Calculated properties

- cubic perovskite strontium germanate: r²SCANh net spin moment 0.00 μB per atom